Q: What does PET-OMat-S (machine-learned potential) give for Fe3RuCoNi2 [#38] (remark: doubtful: the cell and its end members may not have kept one structure)?
A: The mixing energy relative to Fe4CoNi2 and Ru4CoNi2 in the Fmm2 structure is 52.55 meV/atom.